{"formula": "zinc-blende AsGa", "sg": "F-43m", "case": "gallium-site rhenium (Re(Ga)), minimum-energy configuration at every charge state", "xc": "HSE", "defect relaxation volume in charge state +1 at EF = E_VBM [Å^3]": 1.3, "defect relaxation volume in charge state +1 at EF = E_CBM [Å^3]": 20.0, "sensitivity of the defect formation energy to biaxial tensile strain in the (001) plane, charge state +1, electron chemical potential at the VBM [meV/%]": -7, "∂E_form/∂ε for [110] uniaxial loading with free lateral relaxation, tensile strain positive, charge +1, Fermi energy at the VBM [meV/%]": -3}
{"formula": "In-Ga-O in the amorphous phase (In:Ga at. ratio 1:2)", "case": "O atom (bonded to 2 In and 1 Ga; 3.34 Å from the defect) at interstitial H (charge -1; as H on metal; nearest metals Ga at 1.7 Å, In at 1.9 Å, Ga at 3.0 Å, Ga at 3.3 Å and In at 3.3 Å)", "xc": "r²SCAN", "remark": "such values missed their lab check; a learned potential made the glass; usually not the lowest form at this charge", "¹⁷O quadrupole coupling constant (C_Q) [MHz]": 5.56, "electric field gradient asymmetry parameter": 0.46}
{"formula": "amorphous indium gallium zinc oxide with an atomic ratio of In:Ga:Zn = 10:1:1", "case": "In atom (bonded to 4 O; to 5 O without the defect; 2.52 Å from the defect) at an O vacancy holding one H (charge +1; as H on metal; the missing O was bonded to 3 In and 1 Ga; nearest metals Ga at 1.9 Å, In at 2.3 Å, In at 2.5 Å, In at 2.8 Å and In at 3.5 Å)", "xc": "r²SCAN", "remark": "such values missed their lab check, which had only other elements; a learned potential made the glass", "¹¹⁵In quadrupole coupling C_Q (eQV_zz/h) [MHz]": 249, "electric field gradient asymmetry parameter": 0.68}
{"formula": "Hf(NMe2)4 adsorbed on GaN(10-10), with one F on each top Ga and one H on each top N", "case": "coverage 1.01 per nm², reacted: HfC8H25N4 (with H from the surface, on F)", "xc": "ωB97M-V//r2SCAN+rVV10", "remark": "not checked against measurements; other products may be lower", "E_ads for reactive adsorption from the gas phase (negative if exothermic) [eV]": -2.61}
{"formula": "amorphous indium gallium zinc oxide with an atomic ratio of In:Ga:Zn = 1:1:2", "case": "90 O atoms, pristine structure from quench run 8", "xc": "LAK on r2SCAN geometries", "remark": "such values missed their lab check; a learned potential made the glass", "mean absolute ¹⁷O quadrupolar coupling constant C_Q over all sites [MHz]": 3.27, "mean absolute ¹⁷O quadrupolar coupling constant C_Q over the 39 sites coordinated by 3 metal atoms [MHz]": 4.25, "mean absolute ¹⁷O quadrupolar coupling constant C_Q over the 51 sites coordinated by 4 metal atoms [MHz]": 2.52}
{"formula": "Ta", "sg": "Im-3m", "case": "Hf on Ta's site", "xc": "r²SCAN", "remark": "the same calculation in PBEsol missed its lab check", "isotropic elastic dipole (positive for lattice expansion) [eV]": 4.3}
{"formula": "amorphous In-Ga-Zn oxide (In:Ga:Zn = 1:3:6)", "case": "Zn atom (bonded to 4 O; 3.93 Å from the defect) at interstitial H (charge -1; as a hydroxyl; nearest metals Zn at 2.6 Å, Zn at 2.7 Å, Zn at 2.9 Å, Ga at 3.0 Å and In at 3.2 Å)", "xc": "LAK on r2SCAN geometries", "remark": "such values missed their lab check; a learned potential made the glass; it may ionize in a larger cell; metals trap two of the electrons, and in HSE06 such forms are almost never as stable as charge +1", "⁶⁷Zn NMR quadrupolar coupling parameter C_Q [MHz]": 29.7}
{"formula": "the reaction chd* → cyclo[CH2CHCHCHCHCH]* + H* on Mo(110) precovered with 1.7 C6H6 per nm²", "case": "1.75 nm² cell, chd: 1,3-cyclohexadiene", "xc": "rev-vdW-DF2", "remark": "this method missed its lab check on clean surfaces' barriers", "activation energy from the adsorbed reactant [eV]": 0.23}